Calculated properties

Compound; Space group; Functional; Energy of mixing from Ag2CuPS4 and Li2CuPS4 in the Aem2 structure [meV/atom]
Cu₂AgLi₃P₂S₈; C2; HSE06 hybrid DFT; 1.700